First-principles data

indium gallium oxide (amorphous, 1 In per 2 Ga), O atom (of a hydroxyl; neighbours Ga at 1.88 Å (which has 4 O), In at 2.21 Å (5 O); H at 0.975 Å; 0.97 Å from the defect) at interstitial H (charge -1; as a hydroxyl; nearest metals Ga at 2.4 Å, Ga at 2.5 Å, Ga at 2.8 Å, In at 2.9 Å and In at 3.2 Å) by r2SCAN (remark: not checked against measurements; a learned potential made the glass; metals trap two of the electrons, and in HSE06 such forms are almost never as stable as charge +1; includes a lasting rearrangement of the glass; without the cell's charged background, about 0.2 eV higher per unit of positive charge; with the core hole its sign may differ) -> initial-state contribution to the O 1s binding energy shift from the average over O atoms in the defect-free film 0.59 eV, ΔEB(O 1s, initial state) with respect to the same site in the defect-free cell 0.62 eV
indium zinc oxide (amorphous, 2 In per 1 Zn), O atom (bonded to 3 In and 1 Zn; 3.57 Å from the defect) at interstitial H (charge -1; as a hydroxyl; nearest metals Zn at 2.5 Å, In at 2.6 Å, In at 2.6 Å, Zn at 2.7 Å and In at 2.9 Å) by r2SCAN (remark: not checked against measurements; a learned potential made the glass; it may ionize in a larger cell; metals trap two of the electrons, and in HSE06 such forms are almost never as stable as charge +1; includes a lasting rearrangement of the glass; without the cell's charged background, about 0.2 eV higher per unit of positive charge; with the core hole its sign may differ) -> initial-state contribution to the O 1s binding energy shift from the average over O atoms in the defect-free film -0.12 eV, ΔEB(O 1s, initial state) with respect to the same site in the defect-free cell -0.11 eV
amorphous Ga-Zn oxide (Ga:Zn = 5:1), O atom (bonded to 3 Ga and 1 Zn; to 2 Ga and 2 Zn without the defect; 3.26 Å from the defect) at interstitial H (charge -1; as a hydroxyl; nearest metals Ga at 2.3 Å, Ga at 2.4 Å, Ga at 2.4 Å, Zn at 2.7 Å and Ga at 3.1 Å) by r2SCAN (remark: not checked against measurements; a learned potential made the glass; metals trap two of the electrons; includes a lasting rearrangement of the glass; without the cell's charged background, about 0.2 eV higher per unit of positive charge; with the core hole its sign may differ) -> initial-state contribution to the O 1s binding energy shift from the average over O atoms in the defect-free film 0.08 eV, ΔEB(O 1s, initial state) with respect to the same site in the defect-free cell 0.54 eV
In-Ga-Zn oxide (amorphous, 3:2:1 metal atomic ratio), O atom (bonded to 2 In, 1 Ga and 1 Zn; 3.89 Å from the defect) at interstitial H (charge -1; as a hydroxyl; nearest metals Ga at 2.3 Å, Ga at 2.5 Å, In at 2.6 Å, In at 3.1 Å and In at 3.2 Å) by r2SCAN (remark: not checked against measurements; a learned potential made the glass; metals trap two of the electrons, and in HSE06 such forms are almost never as stable as charge +1; includes a lasting rearrangement of the glass; without the cell's charged background, about 0.2 eV higher per unit of positive charge; with the core hole its sign may differ) -> initial-state contribution to the O 1s binding energy shift from the average over O atoms in the defect-free film 0.17 eV, ΔEB(O 1s, initial state) with respect to the same site in the defect-free cell -0.06 eV
amorphous In-Zn oxide (In:Zn = 1:2), O atom (bonded to 4 In; 3.35 Å from the defect) at an O vacancy holding two H (charge +2; as one H on metal and a hydroxyl; the missing O was bonded to 1 In and 3 Zn; nearest metals Zn at 1.7 Å, In at 1.9 Å, Zn at 2.2 Å, Zn at 2.7 Å and In at 3.3 Å) by r2SCAN (remark: not checked against measurements; a learned potential made the glass; without the cell's charged background, about 0.2 eV higher per unit of positive charge; with the core hole its sign may differ) -> initial-state contribution to the O 1s binding energy shift from the average over O atoms in the defect-free film 0.20 eV, ΔEB(O 1s, initial state) with respect to the same site in the defect-free cell -0.02 eV